Computed values

Calculations on NaPd2Zn3 in P6/mmm, no. 191 with r²SCAN yield a bulk modulus K of 84 GPa.
Calculations on CeHg2F8 in I-42m, no. 121 with r2SCAN+rVV10 yield a bulk modulus K of 92 GPa.
With r²SCAN, we obtain for Be2Al3B4 in P-3m1, no. 164 a bulk modulus K of 157 GPa.
Calculations on AcCl3 (actinium chloride) in P63/m, no. 176 with r²SCAN yield a bulk modulus K of 30 GPa.